Calculations on SrO2 in Pna2_1 with r²SCAN yield a computed bandgap energy of 3.97 eV. With r²SCAN, we obtain for SrSnN2 in P4/nmm a density of 5.85 g/cm^3 and an E_coh of 4.06 eV per atom. With r²SCAN, we obtain for Y3Sb5O12 in I-43m an enthalpy of formation of -2.41 eV per atom. Calculations on BaSnO2 in P2_1/c with r²SCAN yield a density of 6.04 g/cm^3, an E_compound − E_competing phases of 89 meV/atom and an E_coh of 4.94 eV per atom. Calculations on chalcopyrite CdSiAs2 in I-42d with HSE06 with spin-orbit coupling where it matters, averaged at 300 K, over all directions yield an average effective mass of holes with the HSE06 hybrid functional of 0.29 m_0. With r²SCAN+U, we obtain for MnAl3Cr4O12 in P-1 a max. atomic moment of 3.28 μ_B, a magnetic polarization J of 0.00 T and a magnetic energy difference ΔE = E_other − E_FM (lowest-energy other order) of -53 meV per magnetic atom. With r²SCAN+U+rVV10, we obtain for PbFe7(SO4)8(OH)7·H2O in P1 a cell volume per atom of 10.6 Å3/atom. With r²SCAN, we obtain for Zr5Ir3Au7 in Cmcm a bulk modulus B_0 of 171 GPa.